Calculated properties

r2SCAN predicts that Co substituting for Si at the (114)[1-10] symmetric tilt grain boundary in C11b MoSi2 (substituting for Si 2.6 Å from the boundary plane, one solute atom per 0.81 nm²) (remark: not checked against measurements) has a segregation energy from substitutional solution in the MoSi₂ bulk (negative when the solute is bound) of -0.86 eV.
r2SCAN gives B substituting for Si at the coincidence interface of tetragonal MoSi2(110) with Si-terminated 3C-SiC(111) (substituting on the most compressed Si site, one solute atom per 0.71 nm², matched at 4:9 surface cells, rotated by 0.1°, SiC strained by -2% and -2.3%) (remark: not checked against measurements; an idealized interface, with no sites tried inside the SiC) a segregation energy from substitutional solution in the MoSi₂ bulk (negative when the solute is bound) of 0.15 eV.
r2SCAN predicts that C substituting for Si at the coincidence interface of tetragonal MoSi2(110) with O-terminated α-quartz SiO2(0001) (one solute atom per 1.59 nm², matched at 9:7 surface cells, rotated by 19°, SiO2 strained by 4.4% and 4%) (remark: not checked against measurements; an idealized interface, with no sites tried inside the SiO2; the partner has distorted; the solute relaxes over 1 Å off that site) has an E_seg at the most stable segregation site, relative to a substitutional site in bulk MoSi₂ (negative if bound) of -2.29 eV.
PBEsol predicts that tetragonal MoSi₂(110) ∥ Ru(0001) coincidence interface with Cl on an Si site (areal solute density 1/1.24 nm⁻², commensurate 7:19 surface cells, θ = 4.2°, ε(Ru) = 1.6%, 1.3%) (remark: not checked against measurements; an idealized interface, with no sites tried inside the Ru) has an E_seg at the most stable segregation site, relative to a substitutional site in bulk MoSi₂ (negative if bound) of -1.44 eV.
r2SCAN gives nickel on Mo sites in the tetragonal MoSi₂(110) / Ti-terminated TiN(111) coincidence interface (1 solute per 0.71 nm², 4:9 surface unit cell match, twist angle 0.1°, TiN strain 0.9% and 0.6%) (remark: not checked against measurements; an idealized interface, with no sites tried inside the TiN) an E_seg at the most stable segregation site, relative to a substitutional site in bulk MoSi₂ (negative if bound) of -2.30 eV.
r2SCAN gives Ti on the Si site at the tetragonal MoSi₂(110)‖β-Si₃N₄(0001) coincidence interface (solute at the most compressed of the Si sites, 0.53 nm² of interface per solute, matching 3:1 surface unit cells, rotated 29.9°, Si₃N₄ at 3.1% and 2.8% strain) (remark: not checked against measurements; an idealized interface, with no sites tried inside the Si3N4) a segregation energy from substitutional solution in the MoSi₂ bulk (negative when the solute is bound) of -1.65 eV.
r2SCAN gives As substituting for Si at the coincidence interface of tetragonal MoSi2(110) with Ta-terminated WC-type TaN(0001) (substituting on the most compressed Si site, one solute atom per 0.71 nm², matched at 4:9 surface cells, rotated by 0.1°, TaN strained by 2.8% and 2.5%) (remark: not checked against measurements; an idealized interface, with no sites tried inside the TaN) a segregation energy from substitutional solution in the MoSi₂ bulk (negative when the solute is bound) of 0.15 eV.